Calculations on CH3NH2 adsorbed on Mo/N-terminated β-Mo2N(001) with rev-vdW-DF2 yield a d(N_ads–Mo_surf), shortest of 2.26 Å, a C–H bond length in the adsorbate of 1.10 Å, a C–N bond length in the adsorbate of 1.48 Å and a N–H bond length in the adsorbate of 1.03 Å.
With r2SCAN+rVV10, we obtain for NH3 adsorbed on bare Mo(110) (coverage 0.89 per nm², intact) a length of the shortest adsorbate-to-surface N-Mo bond of 2.29 Å and a largest N-H bond length change upon adsorption of 0.003 Å.